BaAg2GeTe4 (I222) by HSE06 => formation enthalpy -0.64 eV atom⁻¹
Mo3Ni (Pm-3n) by r²SCAN => formation enthalpy 0.07 eV atom⁻¹
CuRh$_{4}$Sc$_{3}$ (P4/mmm, #123) by r²SCAN => formation enthalpy -0.81 eV atom⁻¹
Cd$_{4}$LiSr (P-6m2, #187) by r²SCAN => formation enthalpy -0.29 eV atom⁻¹
C14 Laves phase Fe$_{2}$Ti (P6$_{3}$/mmc, #194) by r²SCAN => formation enthalpy -0.21 eV atom⁻¹ [experimental value: formation enthalpy -87.4 kJ/mol (hexagonal, 298 K)]
Al$_{2}$BiSe$_{4}$ (P4/nnc, #126) by HSE06+D3 => formation enthalpy -0.82 eV atom⁻¹
AgGaSe$_{4}$Sn (I-4, #82) by HSE06+D3 => formation enthalpy -0.48 eV atom⁻¹
Sc6SiSe5 (C2/m) by r²SCAN => formation enthalpy -1.70 eV atom⁻¹